Simulation summary

Crystal; Symmetry; System; Method; Remark; Result
beta-trisilicon tetranitride; -; Ir_i defect, total spin moment of 1 μB in the +2 charge state and 2 μB in the +1 charge state; r²SCAN; this method missed its lab check; "charge-state transition level (2+/+) referenced to the VBM 0.93 eV; charge-state transition level (2+/+) under the CBM 4.06 eV"
Ca/Si co-substituted wurtzite Al0.75Sc0.25N with cation-site fractions of 2.08% Ca and 2.08% Si; -; unstressed, disorder represented by a single Al34Sc12SiCaN48 quasirandom cell; GGA-PBEsol; -; "static dielectric constant in the c-plane, strain-clamped 9.73; ε_∥(0) for E ∥ c at fixed strain 12.87"
an isolated pair of neutral Ti and Nb atoms; -; lowest electronic state found, positive if the Nb end is positive; scalar-relativistic r2SCAN; -; dipole moment with the atoms 2 Å apart -0.20 D
amorphous phase of InGaZnO4 (3 K/ps quench); -; "In atom (bonded to 6 O; 3.91 Å from the defect) at an O vacancy (charge 0; the missing O was bonded to 1 In, 1 Ga and 1 Zn; nearest metals In at 1.7 Å, Zn at 2.0 Å, Ga at 2.1 Å, Zn at 2.8 Å and Ga at 3.1 Å)"; LAK on r2SCAN geometries; "such values missed their lab check, which had only other elements; a learned potential made the glass; it may ionize in a larger cell"; ¹¹⁵In NQCC (C_Q) 174 MHz
elemental silicon; Fd-3m, no. 227; ordered substitutional alloy with Al occupying 1/16 of the Si sites, cell formula Si15Al, SG F-43m, charge 0, shear plane (111), shear direction [11-2], other σ_ij = 0; GGA-PBEsol; "not checked against measurements; earlier instabilities weren't tested"; "theoretical shear strength at the first true-stress peak 5.83 GPa; shear strain (engineering) at peak stress 28 %; change in ideal shear strength relative to the pure host -13.0 %"
AbA CaC-stacked parallel heterobilayer of WS2 atop MoS2; -; bottom-up stacking notation, uppercase anions, strained into a commensurate 1×1 cell, clamped-ion calculation with symmetric dual-gate doping and 300 K carriers; rev-vdW-DF2; not checked against measurements; "fraction of carriers in layer 1 from the bottom at a hole density of 3×10¹³ cm⁻² 0.47; fraction of carriers in layer 2 from the bottom at a hole density of 3×10¹³ cm⁻² 0.53; fraction of carriers in layer 1 from the bottom at a hole density of 1×10¹³ cm⁻² 0.46; fraction of carriers in layer 2 from the bottom at a hole density of 1×10¹³ cm⁻² 0.54; fraction of carriers in layer 1 from the bottom at a hole density of 0.3×10¹³ cm⁻² 0.46; fraction of carriers in layer 2 from the bottom at a hole density of 0.3×10¹³ cm⁻² 0.54"
gaseous Ru(OH)4; -; name: tetrahydroxoruthenium; ωB97M-V//ωB97X-D3(BJ); -; "weight of Ru-centered 4d orbitals in the vertical-ionization hole orbital 72 %; weight of O-centered 2p orbitals in the vertical-ionization hole orbital 22 %; rms radius of the orbital vacated by ionization without geometry relaxation 1.3 Å"
bare W(110); -; "reaction TaCl5 → TaCl4* + Cl* at a full inhibitor layer of (dimethylamino)trimethylsilane (bound by SiMe3(NMe2) → SiC5H14N* + ½ H2; 2.0 per nm²), 1.48 nm² cell"; rev-vdW-DF2//r2SCAN+rVV10; "not checked against measurements; the inhibitors move aside, over an unknown barrier; the top may be a constrained point on the way into the layer"; ΔE_TS (vs. separated reactants) -0.38 eV
solid Ga(C8H14NO)Cl2 (C8H14NO has SMILES CC([O-])=CC(C)=NC(C)C); -; molecular crystal, space group P21/c, 4 formula units per primitive cell; rev-vdW-DF2; -; "ρ 1.663 g/cm³; length of the unique-axis lattice vector 9.451 Å"
contact between two (110) faces of MoSi2 in the C11b structure separated by 15.5 oxygen atoms per square nanometre; -; from bottom to top, no twist between close-packed directions; r2SCAN + Landauer transport; "this method missed its lab check on sharp joins of pure metals; an idealized interface; sensitive to the cell, as the crystal has few channels; a lower structure may exist"; "resistance-area product 81.0 fΩ m²; average probability of electron reflection 90.1 %; G/A (Landauer) 0.01113 ×10¹⁵ S/m²"
gas-phase dissociation GeH3(OiPr) → GeH2(OiPr) + H; -; -; r2SCAN-D4//ωB97X-D3(BJ); not checked against measurements; bond strength (BDE, 0 K) 3.34 eV
amorphous indium gallium zinc oxide with an atomic ratio of In:Ga:Zn = 1:1:2; -; "O atom (bonded to 1 In, 1 Ga and 1 Zn; 3.41 Å from the defect) at an O vacancy (charge 0; the missing O was bonded to 1 In and 2 Zn; nearest metals In at 1.8 Å, Zn at 1.8 Å, Zn at 2.2 Å, Zn at 2.8 Å and In at 3.4 Å)"; LAK on r2SCAN geometries; "such values missed their lab check; a learned potential made the glass"; ¹⁷O quadrupolar coupling constant C_Q 3.34 MHz